Simulation summary

formula & case & functional & remark & log10 of the uptake rate on Ru(0001) over that on HfO2 (150 °C) & log10 of the uptake rate on Ru(0001) over that on HfO2 (250 °C) & log10 of the uptake rate on Ru(0001) over that on HfO2 (350 °C) \\
\hline
pair of bare Ru(0001) and, as its reference, amorphous HfO$_{2}$ with 6.7 OH/nm² & initial uptake of HfCl4 after the inhibitor iodoethane (100 Pa; a layer with a one-molecule gap in each cell wherever it stays), precursor supplied at 10 Pa & transition-state theory on r²SCAN+rVV10 (no better than guessing on published processes) & this method missed its lab check on sticking probabilities; first steps on ideal surfaces, not a film's selectivity; one patch of a glass that a learned potential made; this approach missed its lab check on selectivity; uptake on HfO2 may be too high; uptake on Ru(0001) may be too high & 0.0 & 0.0 & 0.0 \\